Calculated properties

With HSE06 on r²SCAN+rVV10 geometries, we obtain for wurtzite Al₀.₆₇Sc₀.₃₃N:Si with 12.5% cation-site substitution and 4.17% of cation sites vacant for charge compensation (stress-free, single Al₂₄Sc₁₆Si₆N₄₈ special quasirandom structure, lowest-barrier path found without constraints for polarization reversal in 48 formula units) (remark: not checked against measurements) a switching barrier of 39.4 meV per formula unit. Calculations on wurtzite-type ZnO with magnesium substituted on 16.7% of the cation sites (Zn₄₀Mg₈O₄₈ SQS (one configuration), (0001) film strained biaxially by +3%, homogeneous +P to -P or reverse switching through the layered hexagonal structure) with r²SCAN+rVV10 (remark: not checked against measurements) yield a switching barrier of 82.6 meV per formula unit and an energy of the reversed state relative to the start, with the dopants left in place of -0.1 meV per formula unit. With DFT-LDA, we obtain for polar orthorhombic (space group No. 29, Pca2_1) HfO₂ containing Mo on 6.25% of cation sites and compensating cation-site vacancies on 3.12% of cation sites (zero stress, single Hf₂₉Mo₂O₆₄ SQS, homogeneous polarization switching via the tetragonal phase) (remark: not checked against measurements; the tetragonal structure is distorted) a switching barrier of 72.8 meV per formula unit, an energy of the reversed state relative to the start, with the dopants left in place of 4.3 meV per formula unit and a spontaneous polarization (half the charge switched along c) of 57.5 μC/cm². Calculations on polar orthorhombic (Pca21) ZrO₂ with Sc on 6.25% of the cation sites and compensating vacancies on 1.56% of the O sites (ε = 0% (biaxial), (001) film, Zr₃₀Sc₂O₆₃ SQS supercell, uniform P reversal, spacer and polar layers trading places) with r2SCAN meta-GGA (remark: not checked against measurements) yield a switching barrier of 34.8 meV per formula unit, an energy of the reversed state relative to the start, with the dopants left in place of 12.1 meV per formula unit and a spontaneous polarization (half the charge switched along c) of 47.3 μC/cm². With r2SCAN meta-GGA, we obtain for polar orthorhombic (Pca21) Hf0.5Zr0.5O2 with Ce on 6.25% of the cation sites ((001) film at 0% biaxial strain, one quasi-random Hf15Zr15Ce2O64 cell, uniform polarization reversal with oxygen crossing the cation planes, through Pbcm) (remark: not checked against measurements) a switching barrier of 162.1 meV per formula unit, an energy of the reversed state relative to the start, with the dopants left in place of 0.0 meV per formula unit and a spontaneous polarization (half the charge switched along c) of 70.2 μC/cm². Calculations on polar orthorhombic (Pca21) Hf0.5Zr0.5O2 with In on 12.5% of the cation sites and compensating vacancies on 3.12% of the O sites (stress-free, one quasi-random Hf14Zr14In4O62 cell, lowest unconstrained path found for polarization reversal in 32 formula units) with r2SCAN meta-GGA (remark: not checked against measurements) yield a switching barrier of 25.4 meV per formula unit. With HSE06 on r²SCAN+rVV10 geometries, we obtain for polar orthorhombic (Pca21) ZrO2 with La on 12.5% of the cation sites, Ge on 6.25% of the cation sites and compensating vacancies on 3.12% of the O sites (stress-free, one quasi-random Zr26La4Ge2O62 cell, lowest unconstrained path found for polarization reversal in 32 formula units) (remark: not checked against measurements; the polar phase is strongly distorted; a more distorted form of the stress-free polar phase is lower) a switching barrier of 89.1 meV per formula unit. Calculations on wurtzite AlN with Ca on 4.17% of the cation sites and Ti on 4.17% of the cation sites (stress-free, one quasi-random Al44Ca2Ti2N48 cell, uniform polarization reversal through the layered hexagonal structure) with DFT (PBEsol) (remark: not checked against measurements) yield a switching barrier of 168.2 meV per formula unit, an energy of the reversed state relative to the start, with the dopants left in place of 4.7 meV per formula unit and a spontaneous polarization (half the charge switched along c) of 129.8 μC/cm². Calculations on FE o-phase HfO₂ (Pca2_1) containing clusters of adjacent substitutional Al atoms (12.5% of cations) and compensating O vacancies (3.12% of O sites) (Pbcm-mediated uniform switching, O displaced through the metal planes, Hf₂₈Al₄O₆₂ supercell, no external stress) with DFT (PBEsol) (remark: not checked against measurements) yield a switching barrier of 168.1 meV per formula unit, an energy of the reversed state relative to the start, with the dopants left in place of 43.9 meV per formula unit and a spontaneous polarization (half the charge switched along c) of 82.4 μC/cm². Calculations on La,Nb-codoped polar orthorhombic Hf₀.₅Zr₀.₅O₂ (Pca2₁) with 12.5% La and 12.5% Nb on the cation sites (stress-free, single Hf₁₂Zr₁₂La₄Nb₄O₆₄ special quasirandom structure, collective polarization reversal through the Pbcm intermediate with oxygen crossing the cation planes) with r²SCAN+rVV10 (remark: not checked against measurements) yield a switching barrier of 108.9 meV per formula unit, an energy of the reversed state relative to the start, with the dopants left in place of 4.0 meV per formula unit and a spontaneous polarization (half the charge switched along c) of 68.7 μC/cm². With r²SCAN+rVV10, we obtain for wurtzite AlN with In on 16.7% of the cation sites ((0001) film at +3% biaxial strain, one quasi-random Al40In8N48 cell, uniform polarization reversal through the layered hexagonal structure) (remark: not checked against measurements) a switching barrier of 302.4 meV per formula unit, an energy of the reversed state relative to the start, with the dopants left in place of 0.1 meV per formula unit and a spontaneous polarization (half the charge switched along c) of 116.9 μC/cm². With r²SCAN+rVV10, we obtain for Gd,Ta-codoped polar orthorhombic ZrO₂ (Pca2₁) with 6.25% Gd and 6.25% Ta on the cation sites (stress-free cell, one SQS of composition Zr₂₈Gd₂Ta₂O₆₄, uniform +P to -P reversal, polar ↔ spacer layers) (remark: not checked against measurements) a switching barrier of 34.0 meV per formula unit, an energy of the reversed state relative to the start, with the dopants left in place of -2.4 meV per formula unit and a spontaneous polarization (half the charge switched along c) of 53.3 μC/cm². With r²SCAN+rVV10, we obtain for wurtzite-type AlN with scandium substituted on 41.7% of the cation sites ((0001) epitaxial film, -1% biaxial strain, alloy modeled by one Al₂₈Sc₂₀N₄₈ SQS, polarization reversal of 48 formula units along the lowest path found without constraints) (remark: not checked against measurements) a switching barrier of 61.8 meV per formula unit. Calculations on Hf₀.₅Zr₀.₅O₂:(La,F) in the polar Pca2₁ phase, 6.25% cation-site La and 3.12% anion-site F (zero stress, single Hf₁₅Zr₁₅La₂O₆₂F₂ SQS, homogeneous polarization switching via the tetragonal phase) with DFT-LDA (remark: not checked against measurements) yield a switching barrier of 46.0 meV per formula unit, an energy of the reversed state relative to the start, with the dopants left in place of 11.9 meV per formula unit and a spontaneous polarization (half the charge switched along c) of 50.5 μC/cm². Calculations on polar Pca2₁ orthorhombic HfO₂ ((001) film, -2% biaxial strain, lowest-barrier unconstrained switching path found, 32 f.u.) with HSE06 on r²SCAN+rVV10 geometries (remark: not checked against measurements) yield a switching barrier of 36.1 meV per formula unit. With r²SCAN+rVV10, we obtain for wurtzite-type Al₀.₇₅Sc₀.₂₅N with gallium substituted on 16.7% of the cation sites ((0001) epitaxial film, +2% biaxial strain, alloy modeled by one Al₂₈Sc₁₂Ga₈N₄₈ SQS, polarization reversal of 48 formula units along the lowest path found without constraints) (remark: not checked against measurements) a switching barrier of 64.2 meV per formula unit. With HSE06 on r²SCAN+rVV10 geometries, we obtain for polar orthorhombic (Pca21) Hf0.5Zr0.5O2 with Dy on 6.25% of the cation sites and compensating vacancies on 1.56% of the O sites (stress-free, one quasi-random Hf15Zr15Dy2O63 cell, uniform polarization reversal with the polar and spacer layers swapping roles) (remark: not checked against measurements) a switching barrier of 46.3 meV per formula unit. Calculations on polar orthorhombic (Pca21) Hf0.5Zr0.5O2 with Gd on 6.25% of the cation sites and compensating vacancies on 1.56% of the O sites ((001) film at +1% biaxial strain, one quasi-random Hf15Zr15Gd2O63 cell, lowest unconstrained path found for polarization reversal in 32 formula units) with HSE06 on r²SCAN+rVV10 geometries (remark: not checked against measurements; the saddle is unconfirmed) yield a switching barrier of 22.0 meV per formula unit. With DFT-LDA, we obtain for Gd,Nb-codoped polar orthorhombic Hf₀.₅Zr₀.₅O₂ (Pca2₁) with 12.5% Gd and 12.5% Nb on the cation sites (stress-free cell, one SQS of composition Hf₁₂Zr₁₂Gd₄Nb₄O₆₄, uniform +P to -P reversal, polar ↔ spacer layers) (remark: not checked against measurements) a switching barrier of 31.0 meV per formula unit, an energy of the reversed state relative to the start, with the dopants left in place of -8.4 meV per formula unit and a spontaneous polarization (half the charge switched along c) of 55.6 μC/cm². Calculations on polar orthorhombic (Pca21) HfO₂ with Sr on 3.12% of the cation sites and compensating vacancies on 1.56% of the O sites (zero stress, single Hf₃₁SrO₆₃ SQS, homogeneous polarization switching via the tetragonal phase) with DFT (PBEsol) (remark: not checked against measurements) yield a switching barrier of 69.3 meV per formula unit, an energy of the reversed state relative to the start, with the dopants left in place of 26.0 meV per formula unit and a spontaneous polarization (half the charge switched along c) of 49.5 μC/cm². Calculations on wurtzite GaN co-doped with Li (12.5% of cation sites) and Nb (12.5% of cation sites) (zero stress, single Ga₃₆Li₆Nb₆N₄₈ SQS, homogeneous polarization switching via the nonpolar h-BN-like phase) with DFT (PBEsol) (remark: not checked against measurements) yield a switching barrier of 194.5 meV per formula unit, an energy of the reversed state relative to the start, with the dopants left in place of -10.6 meV per formula unit and a spontaneous polarization (half the charge switched along c) of 116.0 μC/cm². Calculations on wurtzite AlN co-doped with Zn (12.5% of cation sites) and Mo (4.17% of cation sites) (stress-free, single Al₄₀Zn₆Mo₂N₄₈ special quasirandom structure, lowest-barrier path found without constraints for polarization reversal in 48 formula units) with r2SCAN meta-GGA (remark: not checked against measurements) yield a switching barrier of 81.7 meV per formula unit. With DFT-LDA, we obtain for polar orthorhombic (Pca21) ZrO2 with Ti on 6.25% of the cation sites ((111) film at +1% biaxial strain, one quasi-random Zr30Ti2O64 cell, uniform polarization reversal with the polar and spacer layers swapping roles) (remark: not checked against measurements) a switching barrier of 32.4 meV per formula unit, an energy of the reversed state relative to the start, with the dopants left in place of 0.0 meV per formula unit and a spontaneous polarization (half the charge switched along c) of 53.3 μC/cm². Calculations on wurtzite-type AlN with boron substituted on 20.8% of the cation sites (zero stress, single Al₃₈B₁₀N₄₈ SQS, homogeneous polarization switching via the nonpolar h-BN-like phase) with r2SCAN meta-GGA (remark: not checked against measurements) yield a switching barrier of 319.7 meV per formula unit and an energy of the reversed state relative to the start, with the dopants left in place of 0.9 meV per formula unit.